At the r²SCAN level, LuGaO3 [P63cm] shows a bulk over shear modulus of 2.13, a longitudinal sound speed of 6.04 km/s, a transverse sound speed of 3.25 km/s, a mean sound speed of 3.63 km/s, a Debye temperature of 474 K and a minimum lattice thermal conductivity of 1.3 W/(m K).
At the r²SCAN level, SnAuMgLi [F4̄3m] (remark: metallic, and in good metals electrons carry most of the heat) shows a bulk over shear modulus of 3.53, a longitudinal sound speed of 3.51 km/s, a transverse sound speed of 1.59 km/s, a mean sound speed of 1.79 km/s, a Debye temperature of 203 K and a minimum lattice thermal conductivity of 0.54 W/(m K).
According to r2SCAN+U, VZnMg₁₄O₁₆ [Pmmm] has a bulk over shear modulus of 1.32, a longitudinal sound speed of 9.30 km/s, a transverse sound speed of 5.70 km/s, a mean sound speed of 6.30 km/s, a Debye temperature of 889 K and a minimum lattice thermal conductivity of 2.6 W/(m K).
According to r2SCAN+rVV10, BaSn2S5 [Pccn] has a bulk over shear modulus of 1.89, a longitudinal sound speed of 3.92 km/s, a transverse sound speed of 2.18 km/s, a mean sound speed of 2.43 km/s, a Debye temperature of 247 K and a minimum lattice thermal conductivity of 0.54 W/(m K).
According to r²SCAN, La3Ag4Sn2 [C2/m] (remark: metallic, and in good metals electrons carry most of the heat) has a bulk over shear modulus of 2.04, a longitudinal sound speed of 3.61 km/s, a transverse sound speed of 1.97 km/s, a mean sound speed of 2.20 km/s, a Debye temperature of 219 K and a minimum lattice thermal conductivity of 0.47 W/(m K).
At the r²SCAN level, Sr4(BO3)2(O2) [P-1] shows a bulk over shear modulus of 2.30, a longitudinal sound speed of 4.96 km/s, a transverse sound speed of 2.60 km/s, a mean sound speed of 2.91 km/s, a Debye temperature of 353 K and a minimum lattice thermal conductivity of 0.94 W/(m K).
According to r2SCAN+U, Zn2TiWO6 [R3] has a bulk over shear modulus of 7.25, a longitudinal sound speed of 5.98 km/s, a transverse sound speed of 2.04 km/s, a mean sound speed of 2.32 km/s, a Debye temperature of 314 K and a minimum lattice thermal conductivity of 1.2 W/(m K).
According to r2SCAN+rVV10, AuBiSrSe₃ [P2₁/m] (remark: metallic, and in good metals electrons carry most of the heat) has a bulk over shear modulus of 2.30, a longitudinal sound speed of 3.14 km/s, a transverse sound speed of 1.65 km/s, a mean sound speed of 1.84 km/s, a Debye temperature of 185 K and a minimum lattice thermal conductivity of 0.41 W/(m K).
According to r²SCAN, Ti₂TeS₂ [P2₁/m] has a bulk over shear modulus of 1.57, a longitudinal sound speed of 4.50 km/s, a transverse sound speed of 2.64 km/s, a mean sound speed of 2.93 km/s, a Debye temperature of 312 K and a minimum lattice thermal conductivity of 0.70 W/(m K).
According to r²SCAN, CoTi₁₀As₅ [I422] (remark: metallic, and in good metals electrons carry most of the heat) has a bulk over shear modulus of 1.84, a longitudinal sound speed of 6.44 km/s, a transverse sound speed of 3.61 km/s, a mean sound speed of 4.02 km/s, a Debye temperature of 481 K and a minimum lattice thermal conductivity of 1.2 W/(m K).
At the r2SCAN+rVV10 level, Pt₂TeSe₃ [C2/m] shows a bulk over shear modulus of 1.86, a longitudinal sound speed of 2.72 km/s, a transverse sound speed of 1.52 km/s, a mean sound speed of 1.70 km/s, a Debye temperature of 175 K and a minimum lattice thermal conductivity of 0.38 W/(m K).
At the r²SCAN level, Al₃CoY [Pnma] (remark: metallic, and in good metals electrons carry most of the heat) shows a bulk over shear modulus of 1.59, a longitudinal sound speed of 6.50 km/s, a transverse sound speed of 3.80 km/s, a mean sound speed of 4.22 km/s, a Debye temperature of 485 K and a minimum lattice thermal conductivity of 1.2 W/(m K).